First-principles data

Formula, Case, Theory, Remark, Result
pristine Ir(111), "band of the C-C stretch of CH bonded to two C and Co (mixed with the bend of CH bonded to two C and Co; the higher in wavenumber of 2 such; 2 modes per cell) at the reacting site after the step CoCp(CO)2 → Co(C5H5)(CO)* + CO*, 1.0 nm² cell", PBEsol, the product may have lower forms, average length of the bonds undergoing the stretching vibration 1.428 angstrom
bare α-Al2O3(0001), "band of the antisymmetric Al-O stretch of O bonded to three Al and Mo (the higher in wavenumber of 2 such; one mode per cell) at the reacting site after the step MoF6 → MoF5* + F*, 1.4 nm² cell", PBEsol, the product may have lower forms, average length of the bonds undergoing the stretching vibration 1.837 angstrom
"hydroxylated α-cristobalite SiO2(101) (single silanols, 4.9 OH/nm²)", "band of the O-H stretch of weakly hydrogen-bonded OH bonded to Si and Zn (one mode per cell) at the reacting site before the step Zn-O-H* + HfCl4 → Zn-O-HfCl3* + HCl (earlier: ZnMe2 binds at O-H and loses Me as CH4, then H2O replaces the grafted group's Me with OH, releasing CH4), 1.6 nm² cell", r2SCAN+rVV10, -, average length of the bonds undergoing the stretching vibration 0.970 angstrom; longitudinal Cartesian force constant between the bonded atoms 46.6 eV/Å²; H-bond contact distance between H and O 2.44 angstrom
β-Si3N4(0001) with 6.0 NH2 and 6.0 NH per nm², "band of the Si-N stretch of NH2 bonded to Si (2 modes per cell) at the reacting site before the step N-HfCl(NH2)2* + NH3 → N-Hf(NH2)3* + HCl (earlier: HfCl4 binds at N-H and loses Cl as HCl, then NH3 replaces the grafted group's Cl with NH2, releasing HCl (twice)), 1.5 nm² cell", r2SCAN+rVV10, -, average length of the bonds undergoing the stretching vibration 1.732 angstrom; longitudinal Cartesian force constant between the bonded atoms 19.3 eV/Å²
2×1-reconstructed (100) face of silicon with each row consisting of identically oriented NH2–Si–Si–H dimers, "band of the Si-N stretch of NH bonded to Hf and Si (one mode per cell) at the reacting site after the step N-H* + Hf(NEtMe)4 → N-Hf(NEtMe)3* + HNEtMe, 1.2 nm² cell", PBEsol, the product may have lower forms, average length of the bonds undergoing the stretching vibration 1.728 angstrom
pristine Mo(110), "band of the antisymmetric N-C stretch of CH bonded to two C and N (mixed with the rock of CH3 bonded to C; C-C stretch of CH3 bonded to C; one mode per cell) at the reacting site after the step SiH3(NiPr2) → SiH3* + NiPr2*, 1.1 nm² cell", rev-vdW-DF2, the product may have lower forms, average length of the bonds undergoing the stretching vibration 1.498 angstrom
2×1-reconstructed (100) face of germanium with each row consisting of identically oriented SH–Ge–Ge–H dimers, "band of the Ge-S stretch of SH bonded to Ge (one mode per cell) at the reacting site after the step S-H* + MoO2Cl2 → S-MoO2Cl* + HCl, 1.3 nm² cell", PBEsol, the product may have lower forms, average length of the bonds undergoing the stretching vibration 2.235 angstrom
"W(110), with half a layer of O in threefold hollows (2×1)", "band of the Hf-Cl stretch of Cl bonded to Hf (one mode per cell) at the reacting site after the step HfCl4 → HfCl3* + Cl*, 1.1 nm² cell", rev-vdW-DF2, the product may have lower forms, average length of the bonds undergoing the stretching vibration 2.338 angstrom
amorphous HfO2 surface model (OH coverage = 6.7 nm⁻²), "band of the Hf-O stretch of OH bonded to two Hf (the higher in wavenumber of 2 such; 2 modes per cell) at the reacting site after the step O-HfCl3* + H2O → O-HfCl2(OH)* + HCl (earlier: HfCl4 binds at O-H and loses Cl as HCl), 1.2 nm² cell", rev-vdW-DF2, "one small patch, and a learned potential made the glass; the product may have lower forms", average length of the bonds undergoing the stretching vibration 2.107 angstrom
pristine Cu(111), "band of the C-C stretch of CH bonded to two C and Cu (mixed with the bend of CH bonded to two C and Cu; C-C stretch of CH bonded to two C; the higher in wavenumber of 2 such; one mode per cell) at the reacting site after the step RuCp2 → Ru(C5H5)* + C5H5*, 0.9 nm² cell", r2SCAN+rVV10, the product may have lower forms, average length of the bonds undergoing the stretching vibration 1.429 angstrom; longitudinal Cartesian force constant between the bonded atoms 26.0 eV/Å²; relative contribution of the named vibration to the band 56 %
"hydroxylated monoclinic ZrO2(001), with 7.5 bridging OH per nm²", "band of the symmetric Si-C stretch of CH3 bonded to Si (one mode per cell) at the reacting site after the step O-H* + SiMe3(NMe2) → O-SiMe3* + HNMe2, 1.1 nm² cell", rev-vdW-DF2, the product may have lower forms, average length of the bonds undergoing the stretching vibration 1.880 angstrom
hydroxylated (111) facet of bixbyite-structured Y2O3 with 3.1 bridged OH groups/nm², "band of the O-H stretch of OH bonded to three Y (one mode per cell) at the reacting site before the step O-H* + SiMe3(NMe2) → O-SiMe3* + HNMe2, 1.9 nm² cell", rev-vdW-DF2, -, average length of the bonds undergoing the stretching vibration 0.971 angstrom
pristine Ru(0001), "band of the C-C stretch of CH bonded to two C and Ru (mixed with the bend of CH bonded to two C and Ru; the 3rd highest in wavenumber of 3 such; one mode per cell) at the reacting site before the step C5H5* → C5H4* + H* (earlier: Cp is adsorbed alone), 1.0 nm² cell", rev-vdW-DF2, -, average length of the bonds undergoing the stretching vibration 1.471 angstrom
"zinc-blende ZnS(110), with one H2S for each top Zn, a third of them split into SH and H", "band of the S-H stretch of weakly hydrogen-bonded SH2 bonded to Zn (the 4th highest in wavenumber of 4 such; one mode per cell), 1.2 nm² cell", r2SCAN+rVV10, -, average length of the bonds undergoing the stretching vibration 1.371 angstrom; longitudinal Cartesian force constant between the bonded atoms 19.7 eV/Å²; H-bond contact distance between H and S 2.38 angstrom
(2×1)-reconstructed Si0.75Ge0.25(001) surface terminated with hydrogen except at the reaction site, "band of the Si-Si stretch of SiH3 bonded to Si (mixed with the motion of the slab's own bonds; 2 modes per cell) at the reacting site after the step Si2H6(g) → SiH3* + SiH3* (at the two atoms of one dimer (bare Si and bare Si)), 2.4 nm² cell", PBEsol, the product may have lower forms, average length of the bonds undergoing the stretching vibration 2.338 angstrom
hydroxylated (0001) face of La2O3 in the hexagonal phase with an areal density of 10.0 OH per nm², "band of the Si-O stretch of O bonded to three La and Si (mixed with the symmetric La-O stretch of O bonded to three La and Si; one mode per cell) at the reacting site after the step O-H* + SiMe3(NMe2) → O-SiMe3* + HNMe2, 1.2 nm² cell", rev-vdW-DF2, one of several forms of this termination; the product may have lower forms, average length of the bonds undergoing the stretching vibration 1.640 angstrom